Calculated properties

gaseous AlCl2(SH) (name: dichloro(sulfanyl)aluminium) was studied in binary-encounter-Bethe (BEB) theory on G0W0 levels//ωB97X-D3(BJ) (remark: not checked against measurements), where its total electron-impact ionization cross section at 12 eV equals 0.206 Å², its total electron-impact ionization cross section at 15 eV equals 1.93 Å², its total electron-impact ionization cross section at 20 eV equals 5.44 Å², its total electron-impact ionization cross section at 30 eV equals 9.85 Å², its total electron-impact ionization cross section at 50 eV equals 13.0 Å² and its total electron-impact ionization cross section at 70 eV equals 13.3 Å². gaseous CoCl2(NH2) (name: amidodichlorocobalt) was studied in binary-encounter-Bethe (BEB) theory on G0W0 levels//ωB97X-D3(BJ) (remark: not checked against measurements), where its total electron-impact ionization cross section at 12 eV equals 0.253 Å², its total electron-impact ionization cross section at 15 eV equals 1.76 Å², its total electron-impact ionization cross section at 20 eV equals 4.36 Å², its total electron-impact ionization cross section at 30 eV equals 8.03 Å², its total electron-impact ionization cross section at 50 eV equals 11.4 Å² and its total electron-impact ionization cross section at 70 eV equals 12.3 Å². gaseous RhF3 (name: rhodium trifluoride) was studied in binary-encounter-Bethe (BEB) theory on G0W0 levels//ωB97X-D3(BJ) (remark: not checked against measurements), where its total electron-impact ionization cross section at 12 eV equals 0.0161 Å², its total electron-impact ionization cross section at 15 eV equals 0.373 Å², its total electron-impact ionization cross section at 20 eV equals 1.84 Å², its total electron-impact ionization cross section at 30 eV equals 4.46 Å², its total electron-impact ionization cross section at 50 eV equals 7.10 Å² and its total electron-impact ionization cross section at 70 eV equals 8.16 Å². Within binary-encounter-Bethe (BEB) theory on G0W0 levels//ωB97X-D3(BJ), gaseous ZrCl3(OSiMe3) (name: trichloro(trimethylsiloxo)zirconium) (remark: not checked against measurements) is found to have a total electron-impact ionization cross section at 12 eV of 0.233 Å², a total electron-impact ionization cross section at 15 eV of 3.37 Å², a total electron-impact ionization cross section at 20 eV of 10.3 Å², a total electron-impact ionization cross section at 30 eV of 19.6 Å², a total electron-impact ionization cross section at 50 eV of 26.8 Å² and a total electron-impact ionization cross section at 70 eV of 28.2 Å². gaseous InBr3(py) (name: tribromo(pyridine)indium) was studied in binary-encounter-Bethe (BEB) theory on G0W0 levels//ωB97X-D3(BJ) (remark: not checked against measurements), where its total electron-impact ionization cross section at 12 eV equals 2.03 Å², its total electron-impact ionization cross section at 15 eV equals 6.43 Å², its total electron-impact ionization cross section at 20 eV equals 13.1 Å², its total electron-impact ionization cross section at 30 eV equals 21.9 Å², its total electron-impact ionization cross section at 50 eV equals 28.6 Å² and its total electron-impact ionization cross section at 70 eV equals 29.6 Å². gaseous YCl2(OtBu) (name: (tert-butoxo)dichloroyttrium) was studied in binary-encounter-Bethe (BEB) theory on G0W0 levels//ωB97X-D3(BJ) (remark: not checked against measurements), where its total electron-impact ionization cross section at 12 eV equals 0.537 Å², its total electron-impact ionization cross section at 15 eV equals 3.56 Å², its total electron-impact ionization cross section at 20 eV equals 9.27 Å², its total electron-impact ionization cross section at 30 eV equals 17.0 Å², its total electron-impact ionization cross section at 50 eV equals 23.2 Å² and its total electron-impact ionization cross section at 70 eV equals 24.5 Å². Within binary-encounter-Bethe (BEB) theory on G0W0 levels//ωB97X-D3(BJ), gaseous HfCl3(NH2) (name: amidotrichlorohafnium) (remark: not checked against measurements) is found to have a total electron-impact ionization cross section at 12 eV of 0.160 Å², a total electron-impact ionization cross section at 15 eV of 2.40 Å², a total electron-impact ionization cross section at 20 eV of 6.63 Å², a total electron-impact ionization cross section at 30 eV of 12.0 Å², a total electron-impact ionization cross section at 50 eV of 16.2 Å² and a total electron-impact ionization cross section at 70 eV of 16.9 Å².